SevenNet-0 (machine-learned potential) gives Rh3AgCu2Al2 in Pmmm, orthorhombic (-0.8% axial strain in the [010] direction) a volume of 13.8 Å³/atom.
r2SCAN meta-GGA gives ScHf2VC4 in P2/m (-1.5% biaxial strain in the (010) plane) a volume of 11.3 Å³/atom.
DFT (PBEsol) gives Ti2Fe3Al in P4/mmm, tetragonal (+2% axial strain in the [001] direction) a volume of 12.3 Å³/atom.
HSE06 hybrid DFT predicts that HfTaW2Ge2 in P4mm, tetragonal (remark: doubtful: the cell is unstable against strain in DFT) has an elastic constant C11 of 197.4 GPa, an elastic constant C12 of 281.6 GPa, an elastic constant C13 of 142.6 GPa, an elastic constant C33 of 397.3 GPa and an elastic constant C44 of 79.23 GPa.
PET-OMat-S (machine-learned potential) predicts that NiAgPt5 in R3m has a lowest optical phonon at the zone centre (negative if imaginary) of 26.20 cm⁻¹.
DFT (PBEsol) gives Hf2Pt6C in Fm-3m, cubic (remark: without LO-TO splitting) a highest zone-center phonon of 462 cm-1.
r2SCAN meta-GGA predicts that Fe13Ga3 in Amm2, orthorhombic (at p = 2.5 GPa) has a computed band gap of 0.00 eV.
r²SCAN+D3(BJ) predicts that C10H24Cu2N4O8 in P-1, triclinic (at p = 2 GPa) (remark: not the ground state; doubtful: two programs disagree under rVV10) has an electron effective mass of 4.75 m_e.
DFT (PBEsol) gives KYZnCl6 in P312, trigonal a volume of 28.5 Å³/atom.
GLLB-SC predicts that RbIBr2 in R-3m, rhombohedral (+1.2% axial strain in the [0001] direction) has an electron effective mass of 1.00 m_e.
r2SCAN meta-GGA predicts that YCuAl4Ge2 in R-3m has a density of states within about 0.2 eV of the Fermi level of 0.155 states/eV per atom, a shear modulus (Hill average) of 62.78 GPa, a Young's modulus (Hill average) of 152.8 GPa, an elastic constant C11 of 179.4 GPa, an elastic constant C12 of 53.83 GPa and an elastic constant C13 of 43.24 GPa.
rev-vdW-DF2 gives Fe5Pt4Ni in P4/mmm, tetragonal a magnetic moment of 1.59 μB/atom.
B3PW91 gives GaAlSTeSe in P1 (-0.5% biaxial strain in the (100) plane) a computed smallest direct gap of 3.197 eV and a median energy of the optical transitions of 6.429 eV.
DFT (PBEsol) predicts that MgSn2CdTe4 in P2/m, monoclinic has a volume of 28.9 Å³/atom.
r2SCAN meta-GGA gives Ag4CuAuBi2Te8 in I-4m2, tetragonal (in the Ag4CuAuV2Te8 lattice) a mean distance to the nearest neighbour of 2.822 Å and a mean distance from the Bi site to its 4 nearest neighbours of 3.016 Å.
r2SCAN meta-GGA gives Ga3B2As5 in Imm2, orthorhombic a formation energy of -0.18 eV/atom.